Compound & Space group & System & Method & Remark & Result & measured \\
\hline
PdNi & P4/nmm & - & PET-OMat-S (machine-learned potential) & - & lowest optical phonon at the zone centre (negative if imaginary) 113.8 cm⁻¹ & - \\
O$_8$Pb$_5$Zn$_3$ & Imm2 & - & SevenNet-0 (machine-learned potential) & doubtful: it relaxed to a cell whose proportions differ from the given one's by over 8% & lowest optical phonon at the zone centre (negative if imaginary) 10.62 cm⁻¹ & - \\
fluorite-type cobalt disilicide & Fm$\bar{3}$m & (001) in-plane biaxial strain of -2% & GFN1-xTB (tight binding) & - & lowest optical phonon at the zone centre (negative if imaginary) 280.3 cm⁻¹ & - \\
SnGeO4 & Cmmm & - & CHGNet 0.3.0 (machine-learned potential) & - & lowest optical phonon at the zone centre (negative if imaginary) 97.60 cm⁻¹ & - \\
HfSiO4 & Cmmm & - & GGA-PBEsol & - & lowest optical phonon at the zone centre (negative if imaginary) 141.8 cm⁻¹; mean electronic relative permittivity 4.320 & HfSiO4 (phase not stated): electronic permittivity 3.8 \\
Sb$_2$Te$_3$ (antimony telluride) & - & 2D sheet & LAK & - & lowest optical phonon at the zone centre (negative if imaginary) 27.94 cm⁻¹ & - \\
alpha-calcium fluoride & - & ε_[110] = +1.5%, uniaxial & rSCAN & - & lowest optical phonon at the zone centre (negative if imaginary) 250.4 cm⁻¹ & - \\
ordered Cs$_{0.5}$Na$_{0.5}$Au & P4/mmm & - & GGA-PBE & - & lowest optical phonon at the zone centre (negative if imaginary) 38.81 cm⁻¹ & - \\